* tetragonal Cs2Au intermetallic in I4/mmm, (211) face: r²SCAN+rVV10 E_surf 0.18 J m-2
* hexagonal scandium hafnium tantalum boride Sc3Hf2TaB12 in P6/mmm: r2SCAN average volume per atom 9.8 Å³ per atom
* rhombohedral tin molybdenum sulfide SnMo6S8 in R-3: r2SCAN magnetic moment per atom 0.00 μB per atom
* monoclinic Cs2Zn3SiTe6 in C2/c: r²SCAN+rVV10 density 4.97 g/cm3, atomization energy per atom 2.90 eV/atom